DFT results

r2SCAN meta-GGA predicts that Au-for-Ir substitution in amorphous Ir45Ta55 (mean over sites) (remark: not checked against measurements; a learned potential made the glass; only 2 sites gave a value; sites were chosen for an easy hop of the host's atom) has a binding energy to a neighbouring Ir vacancy (positive if they attract) of 0.14 eV and a barrier to hop into a neighbouring Ir vacancy of 0.80 eV.
r2SCAN meta-GGA predicts that Hf-for-Ir substitution in amorphous Ir45Ta55 (mean over sites) (remark: not checked against measurements; a learned potential made the glass; only 1 site gave a value; sites were chosen for an easy hop of the host's atom) has a binding energy to a neighbouring Ir vacancy (positive if they attract) of -0.03 eV.